DFT results

compound & space group & system & method & remark & result \\
\hline
hexagonal Cu3V2Sb4 & P6_3/mmc & -2.25% uniaxial deformation along [1-100] & r2SCAN meta-GGA & - & length of lattice vector a 8.393 Å; cell parameter along the c axis 5.284 Å; D_calc 7.914 g/cm³; nearest-neighbor distance averaged over all atoms 2.615 Å; minimum first-shell distance around Cu 2.642 Å; longest center-to-vertex distance in the Cu coordination polyhedron 2.869 Å \\
L12 Ni3Pt & Pm-3m & - & DFT (PBEsol) & - & atomic volume 11.7 Å3/atom \\
orthorhombic Er2V3Sn5 & Cmc2_1 & - & DFT (PBE) & - & formation energy -0.11 eV atom⁻¹ \\
rhombohedral CdSnPBi & R3m & - & PBE+D3(BJ) & without LO-TO splitting & highest phonon wavenumber at q = 0 (without LO–TO splitting) 291 cm⁻¹ \\